Simulation summary

Compound; Space group; Functional; Cell volume per atom [Å^3/atom]
VS2H; R3m; r²SCAN+D3(BJ); 13.0